Simulation summary

BaSr2Au2 (P21/m) by r2SCAN meta-GGA -> atomic volume 36.2 Å^3/atom
Ag2CdGeTe3Se (Cm) by r2SCAN+rVV10 -> atomic volume 30.1 Å^3/atom
RuCr2 (Fd-3m) by r2SCAN meta-GGA -> atomic volume 12.1 Å^3/atom
SnIn2ZnP4 (I-42m) by r2SCANh -> atomic volume 24.0 Å^3/atom